an added oxygen atom in amorphous W$_2$C (in one cell, at the highest saddle of the easiest endless path, with nearby atoms W 1.91, W 1.93, W 1.96 Å away) was studied in r²SCAN (remark: a learned potential made the glass), where its Bader charge of O equals -1.23 e, its rough partial volume of O equals 12.6 Å³ and its largest displacement of a host atom (one of W) equals 0.38 Å.
Within r²SCAN, a vacancy of Zr next to interstitial H in monoclinic ZrO2 [P21/c] (charge -3, atom: O with 3 Zr at 2.04 to 2.17 Å, 2.4 Å from the defect) is found to have a Bader charge of O (ground state) of -1.30 e and a change in the Bader charge of O (from the perfect crystal) of 0.06 e.
An O atom (in C6H20HfN3O3Zr; bonded to H and Hf; accepting an H bond from O) of the adsorbed product of the step Hf-O-H* + Zr(NMe2)4 → Hf-O-Zr(NMe2)3* + HNMe2 (earlier: HfCl4 binds at O-H and loses Cl as HCl, then H2O replaces the grafted group's Cl with OH, releasing HCl (three times)) on hydroxylated α-cristobalite SiO$_2$(101) (single silanols, 4.9 OH/nm²) (coverage 0.61 per nm²) was studied in r2SCAN on r2SCAN+rVV10 geometries (remark: the product may have lower forms), where its Bader charge of O (ground state) equals -1.29 e, its Bader charge of O (with the core hole, counting its charge) equals -0.79 e and its adsorbate's gain of Bader electrons with the core hole (which overstates the charge transfer) equals 0.15.
Within r²SCAN, Sn on Ga's site next to interstitial O in InGaZnO4 [P2/m] (Ga and Zn ordered in rows, charge -1, atom: O with 2 Zn at 1.87 to 1.88 Å, 1 Sn at 1.93 Å and 1 O at 2.44 Å, part of the defect) is found to have a Bader charge of O (ground state) of -1.25 e.
An O atom (bonded to 1 Si at 1.60 Å and 1 Mo at 1.95 Å with an angle of 151°; 2.0 Å into the amorphous SiO2 from the electrode's outer plane) in a stack of a-SiO$_2$ between two Mo(110) contacts (1.8 extra O/nm²) was studied in r²SCAN (remark: one small model of the interface; the stack has a lower, rebuilt form), where its Bader charge of O (ground state) equals -1.46 e and its gain of electrons on the atom with a core hole (in the bands within about 1 eV of the Fermi level) equals -0.04.
An O atom (in F4HMoO; bonded to H and Mo; accepting 2 H bonds from O) of the adsorbed product of the step O-MoF5* + H2O → O-MoF4(OH)* + HF (earlier: MoF6 binds at O-H and loses F as HF) on hydroxylated α-Al$_2$O$_3$(0001) slab carrying 15.3 bridging OH groups per square nanometer of surface (coverage 0.73 per nm²) was studied in r2SCAN on r2SCAN+rVV10 geometries (remark: the product may have lower forms), where its Bader charge of O (ground state) equals -1.16 e.
An O atom (bonded to O, and to Ru of the surface; one of 2 alike) of intact adsorbed O3 on Ru(0001) surface with a monolayer of hydrogen adsorbed at fcc hollow sites (coverage 0.99 per nm²) was studied in r2SCAN on r2SCAN+rVV10 geometries (remark: at best metastable, as a reacted form is lower; a bond of the surface opens), where its Bader charge of O (ground state) equals -0.41 e, its Bader charge of O (with the core hole, counting its charge) equals -0.30 e and its adsorbate's gain of Bader electrons with the core hole (which overstates the charge transfer) equals 0.74.
An O interstitial defect in copper dialuminide [I4/mcm, no. 140] (θ phase structure, 96-site supercell) was studied in r²SCAN, where its Bader charge of O equals -1.82 e, its shortest O-Al distance equals 1.92 Å, its coordination number of O equals 4, its relaxation volume equals 5.4 Å³, its lowest principal value of the elastic dipole tensor equals 0.9 eV and its middle principal value of the elastic dipole tensor equals 5.5 eV.
An O atom (bonded to 2 Ti at 1.88 to 2.13 Å and 2 Zr at 2.31 to 2.68 Å; 1.8 Å into the amorphous ZrO2 from the electrode's outer plane) in a stack of amorphous ZrO2 between TiN(001) electrodes with 5.2 more O per nm² was studied in r²SCAN (remark: one small model of the interface), where its Bader charge of O (ground state) equals -1.18 e and its gain of electrons on the atom with a core hole (in the bands within about 1 eV of the Fermi level) equals -0.01.
A surface O atom (bonded to 3 Zn, and to Hf of the adsorbate; 1.1 Å below the adsorbate-free surface's top heavy atom; one of 2 alike) beside the adsorbed product of the step Hf(NMe2)3* → Hf(NMe2)2* + NMe2* (earlier: Hf(NMe2)4 dissociates at its bond to NMe2) on unfunctionalized (10$\bar{1}$0) face of ZnO in the wurtzite structure (coverage 0.75 per nm²) was studied in r2SCAN on r2SCAN+rVV10 geometries (remark: the product may have lower forms), where its Bader charge of O (ground state) equals -1.30 e and its Bader charge of O (with the core hole, counting its charge) equals -0.81 e.
A vacancy on the O sublattice complexed with a Si substitutional on Hf in monoclinic hafnium(IV) oxide (charge 0, on the O site with 3 Hf at 2.04 to 2.14 Å) was studied in r²SCAN, where its Bader charge of O (one atom 2.0 Å from the defect's centre) equals -1.47 e, its Bader charge of O (one atom 2.1 Å from the defect's centre) equals -1.49 e, its Bader charge of Hf (one atom 2.4 Å from the defect's centre) equals 2.54 e, its Bader charge of O (one atom 2.7 Å from the defect's centre) equals -1.48 e, its Bader charge of O (mean over 2 atoms 2.8 Å from the defect's centre) equals -1.29 e and its Bader charge of O (mean over 2 atoms 2.9 Å from the defect's centre) equals -1.33 e.
An O atom (bonded to 2 Al and Ni of the surface; one of 3 alike) of reacted O3 (split into 3 × O (on Al and Ni)) on bare NiAl(110) (coverage 1.08 per nm²) was studied in r2SCAN on r2SCAN+rVV10 geometries (remark: other products may be lower), where its Bader charge of O (ground state) equals -1.50 e, its Bader charge of O (with the core hole, counting its charge) equals -0.95 e, its adsorbate's gain of Bader electrons with the core hole (which overstates the charge transfer) equals 0.46 and its range of the initial-state O 1s shifts over the like atoms (highest less lowest) equals 0.14 eV.
A vacancy on the O sublattice complexed with a Sn substitutional on Ga in β-gallium sesquioxide (charge +1, on the O site with 3 Ga at 1.84 to 1.94 Å and the Ga site with 4 O at 1.84 to 1.87 Å, atom: O with 2 Ga at 1.84 to 1.94 Å and 1 Sn at 2.05 Å, 2.0 Å from the defect) was studied in r²SCAN, where its Bader charge of O (ground state) equals -1.29 e and its change in the Bader charge of O (from the perfect crystal) equals 0.01 e.
An oxygen divacancy in rutile germanium(IV) oxide (charge 0, atom: O with 2 Ge at 1.81 to 1.82 Å, 2.8 Å from the defect) was studied in r²SCAN (remark: the vacancy's electrons may be shared out unevenly), where its Bader charge of O (ground state) equals -1.28 e and its change in the Bader charge of O (from the perfect crystal) equals 0.01 e.
Within r2SCAN on r2SCAN+rVV10 geometries, an O atom (in C5MoO5; bonded to C, and to 2 Mo of the surface) of the adsorbed product of the step Mo(CO)6 → Mo(CO)5* + CO* on bare Mo(110) (coverage 0.89 per nm²) (remark: the product may have lower forms) is found to have a Bader charge of O (ground state) of -1.14 e, a Bader charge of O (with the core hole, counting its charge) of -0.76 e and an adsorbate's gain of Bader electrons with the core hole (which overstates the charge transfer) of 0.82.
Sb on Hf's site in HfZrO4 [Pc] (polar orthorhombic phase, Hf and Zr in alternate (001) planes, charge -1) was studied in r²SCAN, where its Bader charge of O (one atom 3.4 Å from the defect's centre) equals -1.32 e, its Bader charge of Zr (mean over 2 atoms 3.5 Å from the defect's centre) equals 2.67 e, its Bader charge of Zr (mean over 2 atoms 3.6 Å from the defect's centre) equals 2.67 e, its Bader charge of Hf (one atom 3.6 Å from the defect's centre) equals 2.65 e, its Bader charge of Hf (one atom 3.7 Å from the defect's centre) equals 2.65 e and its Bader charge of Zr (one atom 4.0 Å from the defect's centre) equals 2.66 e.
Migration of the O interstitial in titanium(III) nitride [Fm$\bar{3}$m, no. 225] (at the highest saddle for diffusion in three dimensions, O next to 1 N and 3 Ti) was studied in r²SCAN, where its Bader charge of O equals -0.99 e and its Bader volume of O equals 7.7 Å³.
Within r2SCAN on r2SCAN+rVV10 geometries, an O atom (bonded to C and Hf; accepting an H bond from N; one of 4 alike) of intact adsorbed Hf(OiPr)4 on (0001) surface of β-Si$_3$N$_4$ with NH$_2$ and NH coverages of 6.0 and 6.0 nm⁻² (coverage 0.67 per nm²) is found to have a Bader charge of O (ground state) of -1.24 e, a Bader charge of O (with the core hole, counting its charge) of -0.72 e, an adsorbate's gain of Bader electrons with the core hole (which overstates the charge transfer) of 0.08 and a range of the initial-state O 1s shifts over the like atoms (highest less lowest) of 0.20 eV.
A Si substitutional on In complexed with a F substitutional on O in c-diindium trioxide (charge +2, on the In site with 6 O at 2.13 to 2.23 Å) was studied in r²SCAN, where its Bader charge of O (one atom 3.2 Å from the defect's centre) equals -1.27 e, its Bader charge of O (one atom 3.3 Å from the defect's centre) equals -1.26 e, its Bader charge of O (one atom 3.4 Å from the defect's centre) equals -1.27 e, its Bader charge of O (one atom 3.5 Å from the defect's centre) equals -1.27 e, its Bader charge of O (one atom 3.8 Å from the defect's centre) equals -1.27 e and its Bader charge of In (one atom 3.9 Å from the defect's centre) equals 1.92 e.
A surface O atom (bonded to 3 Ir, and to Si of the adsorbate; 0.2 Å above the adsorbate-free surface's top heavy atom) beside reacted SiMe3Cl (split into C3H9Si (on O) and Cl (on Ir)) on Ir(111), with a quarter layer of O in fcc hollows (2×2) (coverage 0.98 per nm²) was studied in r2SCAN on r2SCAN+rVV10 geometries (remark: other products may be lower), where its Bader charge of O (ground state) equals -1.23 e and its Bader charge of O (with the core hole, counting its charge) equals -0.85 e.
An O atom (bonded to 3 Hf at 1.99 to 2.15 Å; 4.1 Å into the amorphous HfO2 from the electrode's outer plane) in a stack of amorphous HfO2 between TiN(001) electrodes with 5.2 more O per nm² was studied in r²SCAN (remark: one small model of the interface; the stack has a lower, rebuilt form), where its Bader charge of O (ground state) equals -1.29 e and its gain of electrons on the atom with a core hole (in the bands within about 1 eV of the Fermi level) equals 0.00.
A Sb substitutional on Sn complexed with a N substitutional on O in cassiterite (tin(IV) oxide) (charge 0) was studied in r²SCAN, where its Bader charge of O (mean over 2 atoms 3.2 Å from the defect's centre) equals -1.29 e, its Bader charge of O (mean over 2 atoms 3.3 Å from the defect's centre) equals -1.29 e, its Bader charge of O (mean over 2 atoms 3.9 Å from the defect's centre) equals -1.29 e and its Bader charge of Sn (one atom 4.1 Å from the defect's centre) equals 2.57 e.
Within r²SCAN, an O atom (bonded to 2 Hf at 1.97 Å with an angle of 157°; 3.2 Å from the defect's centre; 4.5 Å into the amorphous HfO2 from the electrode's outer plane) at Al on Hf's site (2.4 Å into the amorphous HfO2 from the electrode's outer plane) in a stack of TiN(001)/a-HfO$_2$/a-SiO$_2$/TiN(001) with 1.7 nm⁻² of excess O (remark: one small model of the interface; includes a wider rearrangement of the stack) is found to have a Bader charge of O (ground state) of -1.28 e and a gain of electrons on the atom with a core hole (in the bands within about 1 eV of the Fermi level) of 0.00.
An O atom (in ClMoO2; bonded to Mo, and to Y of the surface; one of 2 alike) of the adsorbed product of the step O-H* + MoO2Cl2 → O-MoO2Cl* + HCl on bixbyite-phase Y$_2$O$_3$(111) after hydroxylation, with 3.1 OH/nm² in bridging positions (coverage 0.52 per nm²) was studied in r2SCAN on r2SCAN+rVV10 geometries (remark: the product may have lower forms; less sure, as electrons probably drifted into a level that the hole pulls down), where its Bader charge of O (with the core hole, counting its charge) equals -0.63 e and its adsorbate's gain of Bader electrons with the core hole (which overstates the charge transfer) equals 0.38.